At the PBE level, rhombohedral Ru<sub>4</sub>SiGe<sub>3</sub> [No. 146] shows a formation energy of -0.34 eV/atom.

At the PBE level, rhombohedral NiAg [No. 166] shows a formation energy of 0.28 eV/atom.

According to PBE+D3(BJ), monoclinic W<sub>3</sub>MoSe<sub>3</sub>Te<sub>5</sub> [No. 6] has a formation energy of -0.27 eV/atom.

At the PET-OMat-S (machine-learned potential) level, rhombohedral Au<sub>5</sub>Bi [No. 155] shows a formation energy of 0.03 eV/atom.

At the SCAN level, rhombohedral Mg<sub>2</sub>GeSiO<sub>6</sub> [No. 146] (remark: doubtful: it includes the strain energy of another functional's geometry) shows a formation energy of -2.72 eV/atom.

Experimentally, PbTiO3 (P4mm) has a formation enthalpy of -2.4847 eV/atom (macedonite, 298.15 K). At the PBE level, tetragonal PbTiO3 [P4mm] (remark: doubtful: it relaxed to a cell whose proportions differ from the given one's by over 8%) shows a formation energy of -2.30 eV/atom.

According to LDA, rhombohedral Ga<sub>3</sub>Al<sub>2</sub>Sb<sub>4</sub>As [No. 160] has a formation energy of -0.19 eV/atom.

According to PBEsol, CaAu2O4 [I41/a] has a formation energy of -1.08 eV/atom.

According to r2SCAN+D3(BJ)-ATM, Sr2CdWO6 [Imm2] (remark: doubtful: it includes the strain energy of another functional's geometry) has a formation energy of -2.60 eV/atom.

At the PBE level, trigonal Hf<sub>3</sub>W<sub>3</sub>Al<sub>2</sub>C<sub>4</sub> [No. 164] shows a formation energy of -0.45 eV/atom.

At the SevenNet-0 (machine-learned potential) level, tetragonal LaCuAl<sub>3</sub> [No. 107] shows a formation energy of -0.50 eV/atom.

According to LDA, TiCrO2Br2 [Pmm2] (remark: doubtful: it includes the strain energy of another functional's geometry) has a formation energy of -2.11 eV/atom.